Simulation summary

HSE06 predicts that monoclinic AgLa2As2O [C2/m] (+1.6% uniaxial strain along [001], other dimensions held) has a calculated minimum direct band gap of 0.517 eV, a strain energy Es of 1.814 meV per atom and a uniaxial tensile stress (negative in compression) of 1.569 GPa. LMBJ predicts that post-perovskite PtCaO3 has a calculated minimum direct band gap of 2.390 eV. mTASK gives t-HfO2 (+1.5% shear strain between [001] and [110]) a calculated minimum direct band gap of 6.382 eV. When unstrained HfO2 (phase not stated) is measured, the smallest direct gap is 5.9 eV. r2SCAN predicts that ilmenite-type ZnSiO3 (+2.4% uniaxial strain along [0001]) has a calculated minimum direct band gap of 4.637 eV.